Simulation summary

Task: estimate the the static χ⁽²⁾, static, by perturbation theory result for TaVO5 (space group Pnma).
Answer: static second-harmonic d coefficient for like polarizations in the most favorable direction 0.00 pm/V and d_powder(ω = 0) 0.00 pm/V